{"compound": "orthorhombic TiPd3In2", "space_group": "No. 65", "method": "DFT (r2SCAN)", "interband contribution to ε2 at 0.5 eV": 79, "interband contribution to ε2 at 0.75 eV": 41, "interband contribution to ε2 at 1 eV": 30, "interband contribution to ε2 at 1.25 eV": 28, "interband contribution to ε2 at 1.5 eV": 23, "interband contribution to ε2 at 2 eV": 20}
{"compound": "orthorhombic HfSbTe", "space_group": "No. 71", "method": "r²SCAN+rVV10", "interband contribution to ε2 at 3 eV": 15, "interband contribution to ε2 at 5 eV": 13}
{"compound": "Sc2CuAl", "space_group": "Fm-3m", "method": "DFT (r2SCAN)", "interband contribution to ε2 at 3 eV": 11, "interband contribution to ε2 at 5 eV": 8.9}
{"compound": "orthorhombic W2MoAl", "space_group": "No. 40", "method": "DFT (r2SCAN)", "interband contribution to ε2 at 3 eV": 23, "interband contribution to ε2 at 5 eV": 17}